Computed values

PET-OMAD-S (machine-learned potential) predicts that Sn(Al) in L21 AlCu2Ti (site fraction 1/8) has an energy of substitution of 0.71 eV.
DFT-r2SCAN predicts that the (010) surface of BeHg5Te6 [Cm] (13.5 Å film) has an E_surf of 0.13 J m-2.
N12 predicts that a neutral Zr-on-In antisite in Zr2PdCu3In2 [P-4m2] (32-atom cell, from the pure elements) (remark: doubtful: it includes the strain energy of another functional's geometry) has an energy of formation of 1.35 eV.
DFT-HSE06 gives a (001)-oriented BiLuO4 surface [P2/c] (10.8 Å thick) an ionization potential (IP) of 8.37 eV.
DFT-HSE06 predicts that W(Ir) in L12 Ir3Ti [Pm-3m] (doped with 8.33% tungsten) has a density of states within about 0.4 eV of the Fermi energy of 0.384 states/eV per atom.
DFT-HSE06 predicts that Mn substituting for Pd in HfPdCuIn [F-43m] (1 in 8) (remark: doubtful) has an energy of substitution of 2.34 eV.
DFT-r2SCAN predicts that MoWPt4 [P6/mmm] has a mean atomic volume of 15.4 Å^3/atom.
OFR2 predicts that S(N) (site 3 of 5) in ordered In0.6Ga0.4N [R3m] (doped with 20% sulfur) (remark: doubtful) has a cell spin magnetic moment of 0.300 μB and a largest local spin magnetic moment μ_spin of 0.069 μB.
DD-PBE0 gives C(N) (next to 3 Al and 3 In) in AlInSc2N4 [R3m] (site fraction 1/16) a calculated highest occupied to lowest unoccupied eigenvalue gap of 0.000 eV.
DFT-HSE06 gives a (100)-oriented CuPtW surface [P4/nmm] (4.1 Å thick) an electron work function of 4.59 eV.
HSE03 predicts that a (100)-oriented Pb3SeTe2 surface [Pmmn] (8.9 Å thick) has a calculated lowest direct band-gap energy E_dir of 1.303 eV.
rVV10 predicts that a (110)-oriented AgPdYMg surface [F-43m] (21.6 Å thick) has a density of states within about 0.2 eV of the Fermi energy of 0.657 states/eV per atom.
PBEsol+D3(BJ) gives Cu(i)^0 in Zn5Cd3S5Se3 [Cm] (32-atom supercell, elemental reference states) (remark: doubtful: it includes the strain energy of another functional's geometry) an energy of formation of 2.22 eV.
As measured, Cu2CdSiS4 (Pmn21) has a band gap of 2.45 eV (orthorhombic). DFT-HSE06 gives Cu2CdSiS4 [Pmn21] a calculated largest gap near E_F of 2.333 eV and a calculated highest occupied to lowest unoccupied eigenvalue gap of 2.333 eV.
DFT-HSE06 gives Cd3AsI3 [Pm] a calculated largest gap near E_F of 1.786 eV and a calculated highest occupied to lowest unoccupied eigenvalue gap of 1.786 eV.
vdW-DF-cx gives HfIn7Bi8 [C2] (far pair) a density of states within about 0.4 eV of the Fermi energy of 0.492 states/eV per atom.
DFT-HSE06 gives Cr4W2GeSi [P4/mmm] a magnetic moment of 0.54 Bohr magnetons per atom.
DFT-r2SCAN gives NiPt5GeSi2 [Amm2] an a-axis lattice constant of 3.562 Å, a b-axis lattice constant of 11.50 Å, a c of 6.382 Å, a crystal density of 14.77 g/cm^3, a ⟨d_NN⟩ of 2.391 Å and a shortest interatomic distance of 2.314 Å.
vdW-DF3-opt1 predicts that a (110)-oriented GaZnPdRh surface [F-43m] (4.2 Å thick) has a density of states within about 0.2 eV of the Fermi energy of 0.417 states/eV per atom.
DFT (LDA) gives a neutral Ga vacancy (4-fold site) in Sr5InGa5 [P-6m2] (33-atom cell, from the pure elements) (remark: doubtful: it includes the strain energy of another functional's geometry) an energy of formation of 1.53 eV.
Experimentally, bulk Al2O3 (phase not stated) has a band gap of 8.7 eV (approximate value). optB88-vdW gives the (100) surface of Al2O3 [Cmc21] (19.4 Å film) a calculated band gap of 1.94 eV.
DFT-r2SCAN predicts that a (010)-oriented AlCdCuTe3 surface [Cm] (6.5 Å thick) has an ionization potential (IP) of 5.09 eV.
TM gives a (010) surface slab of BiTlRbCs (film thickness ~9 Å, plane indexed on the ordered lattice, Na replacing the outermost Rb atoms) an electron affinity (EA) of 2.02 eV.
mTASK gives Se(Si) in 1T-SiTe2 (doped with 5.56% selenium) (remark: doubtful: the k-mesh, or the interpolation on it, may be too coarse) a density of states within about 0.4 eV of the Fermi energy of 0.223 states/eV per atom.
DFT-PBEsol gives BaMg2Ag2Ga2 [R-3m] a mean atomic volume of 22.6 Å^3/atom.
PET-OMAD-S+D3(BJ) (machine-learned potential) gives GaMg2SbN4 [Pmc2_1] a Hill-averaged shear modulus G_H of 63.18 GPa, a Young's modulus (Voigt–Reuss–Hill average) of 164.2 GPa, a Hill-averaged Poisson ratio of 0.299, a polycrystalline longitudinal elastic wave velocity v_l of 6.746 km s⁻¹, a v_t (polycrystal) of 3.611 km s⁻¹ and a Θ_D (elastic) of 514.9 K.
PET-MAD-S 1.6 (machine-learned potential) gives V2Ti5HfN4 [Pm] a bulk elastic modulus of 190 GPa.
HSE06+D3 predicts that a 2D sheet of SnLa2I2 [P-3m1] (1 layer thick) has a ⟨d_NN⟩ of 3.256 Å, a thickness excluding van der Waals radii of 7.510 Å and an a-axis lattice constant of 4.627 Å.
optPBE-vdW gives Ni(Rh) in C15 Rh2La (site fraction 1/16) (remark: doubtful: the average over energy may be far from the value at the Fermi level itself, and can even change the other way) a density of states within about 0.4 eV of the Fermi energy of 0.637 states/eV per atom.
DFT (LDA) gives Pt(Ir)^0 in PtIrSr6 [P-31c] (32-atom supercell, elemental reference states) (remark: doubtful: it includes the strain energy of another functional's geometry) an energy of formation of -1.64 eV.
DFT-HSE06 predicts that a (0001) film of Mg4PdZn2 (about 7 Å thick (on the ordered crystal's own axes), with In for the outermost Mg) (remark: doubtful) has a density of states within about 0.2 eV of the Fermi energy of 0.406 states/eV per atom.
DFT-r2SCAN gives a (110)-oriented Pt4CoFe3 surface [P4/mmm] (7.6 Å thick) an E_surf of 2.29 J m-2.